{"compound": "CuGaSn2O6", "space_group": "R3", "method": "MACE-MPA-0 (machine-learned potential)", "atomic volume [Å3/atom]": 12}
{"compound": "Ca4SrO5", "space_group": "I4/m", "method": "rigid-ion Morse (force field)", "atomic volume [Å3/atom]": 14}
{"compound": "CaAuCuSi2", "space_group": "F222", "method": "r²SCAN", "atomic volume [Å3/atom]": 17}
{"compound": "MoVFeAl intermetallic", "space_group": "P4mm, #99", "method": "GGA-PBEsol", "atomic volume [Å3/atom]": 13}